DFT results

## monoclinic Al2Ga3N4P in Cm, #8
PBEsol results
density of states N(E) averaged over approximately EF ± 0.4 eV: 0.087 states/eV per atom

## hexagonal AlSe in P63mc, #186
r2SCAN+D3(BJ) results
a: 3.742 Å
unit-cell edge length c: 32.86 Å

## orthorhombic Rh2Mo in Pnma, #62
HISS results
calculated band gap: 0.00 eV
lab value: Rh2Mo (ε, hexagonal, P63/mmc): band gap = 0 eV (a metal, no gap)

## Al5NiCo2Ir2, (110) surface slab, about 8 Å thick ({101} on the underlying tetragonal axes), with Si for the outermost Al
PBEsol results
density of states N(E) averaged over approximately EF ± 0.2 eV: 0.505 states/eV per atom

## tetragonal AgAu5Sb in P4/mmm, #123, Cd atom occupying a Sb lattice site, 1 in 4
vdW-DF2 results
density of states N(E) averaged over approximately EF ± 0.4 eV: 0.338 states/eV per atom

## rhombohedral Al4NiPtRh2 in R-3m, #166, neutral Pt antisite on the Al site (next to 6 Al, 1 Ni, 3 Pt and 4 Rh), 32-atom cell
r2SCAN results
density of states N(E) averaged over approximately EF ± 0.4 eV: 0.478 states/eV per atom

## tetragonal CuBaN in P42/mmc, #131
HSE12s+SOC results
calculated widest gap in the density of states around EF: 0.260 eV
calculated E_gap (HOMO-LUMO): 0.260 eV

## AlBiS2 in P2/c, (001) surface, 11.8 Å film
r2SCAN+SOC results
calculated band gap: 0.00 eV

## tetragonal Ir7Fe in I4/mmm, #139, Cu atom occupying a Fe lattice site, 1 in 4
HSE06 results
density of states N(E) averaged over approximately EF ± 0.4 eV: 0.576 states/eV per atom
spin polarization P close to the Fermi level: -3.95 %
net μ_spin per cell: 4.843 μB
maximum local spin moment: 3.733 μB

## WTi2IrO8 in Cmm2, neutral Ti vacancy (site 2 of 2), 24-atom cell, from the pure elements
TPSS results
remark: doubtful: it includes the strain energy of another functional's geometry
defect formation energy: 8.06 eV

## cubic HfPo in Fm-3m, #225, (001) face, 11.9 Å film
PBEsol+SOC results
remark: doubtful: it includes the strain energy of another functional's geometry
surface energy per unit area: -0.98 J m⁻²

## rock-salt ScN, Nb atom occupying a Sc lattice site, 1 in 16
HSE06 results
substitutional energy: 1.54 eV

## tetragonal Zr2Si in I4/mcm, #140, Ir atom occupying a Zr lattice site, 1 in 16
PBEsol results
density of states N(E) averaged over approximately EF ± 0.4 eV: 0.601 states/eV per atom

## tetragonal Ni2NdP2 in I4/mmm, #139, Ca atom occupying a Nd lattice site, 1 in 5
BEEF-vdW results
density of states N(E) averaged over approximately EF ± 0.4 eV: 0.855 states/eV per atom
spin polarization P close to the Fermi level: 47.35 %
net μ_spin per cell: 13.05 μB
maximum local spin moment: 3.015 μB

## tetragonal Zn2Ag10AsP in I4/mmm, #139
PBEsol results
E_form: 0.08 eV/atom

## BaSrGa4O8 in Imm2, Sn substituting for Ga, 1 in 8
PBEsol results
net μ_spin per cell: 0.945 μB
maximum local spin moment: 0.138 μB